Simulation summary

formula, symmetry, case, method, remark, electron affinity χ [eV], measured
zinc-blende SiGe(110) slab, -, "d_slab = 15.7 Å, hydrogen termination", PBE0@PBE, -, 3.02, -
4H-silicon carbide(101̄0) slab, -, "d_slab = 10.7 Å, hydrogen termination", HSE06, -, 2.06, -
Al₃PN₂(110) slab, No. 36, 15.1 Å slab, PBE, -, 3.30, -
antimony telluride, No. 166, "nanosheet, number of layers: 1", PBE+D3(BJ), -, 4.13, -
zinc-blende GaAs, F-43m, "(110) surface, 4.0 Å film", r2SCAN, -, 3.62, "electron affinity 4.07 eV (single crystal, (110) face, photoelectric threshold minus gap)"
GaInS₂, -, nanosheet, HSE06, doubtful, 4.28, -
MoWO₄, No. 8, "nanosheet, 5L", HSEsol, -, 5.54, -
orthorhombic CaCl2, Pnnm, "(010) surface, 19.2 Å film", r2SCAN, -, 2.28, -
AlCu₂ScO₄(010) slab, No. 12, 6.1 Å slab, LDA, -, 2.93, -
Nb₂AsP(010) slab, No. 44, 3.4 Å slab, PBEsol, -, 4.86, -
AlGa₂As₃(010) slab, No. 8, 12.1 Å slab, HSE06@PBE, -, 3.85, -
rutile germanium dioxide(100) slab, No. 136, 11.2 Å slab, r2SCAN, -, 6.51, -
PdPtCl4, -, sheet, PBEsol, doubtful, 4.98, -
diamond-cubic Ge, Fd-3m, "(111) surface, 13.1 Å film, hydrogen-capped", PBEsol, -, 4.06, -
AlInP₂, -, "(112̄0) slab, slab thickness ca. 8 Å, Miller indices {110} referred to the underlying cubic lattice", optB88-vdW, -, 4.21, -
MoSSe, No. 8, "nanosheet, number of layers: 1", HSE06@PBE, -, 3.68, -
β-GaAlO3, C2/m, "(100) surface, 17.7 Å film", PBE+D3(BJ), -, 3.82, -
CdI2-type hafnium disulfide, -, "nanosheet, 2L", HSE06@PBE, -, 4.83, -
ZnCd₄Te₅(112̄0) slab, No. 160, 6.8 Å slab, r2SCAN, -, 3.57, -
B₂CSe, No. 160, "nanosheet, 3L", LDA, doubtful, 3.80, -
indium monotelluride, -, nanosheet, PBE, -, 3.91, -
Hg₅SSe₄(112̄0) slab, No. 160, 4.3 Å slab, r2SCAN, -, 4.13, -
Ga₂InAs₃(010) slab, No. 44, 12.5 Å slab, HSE03, -, 3.97, -
ZnPS₃, No. 12, "nanosheet, 2L", BLYP+D3, -, 3.46, -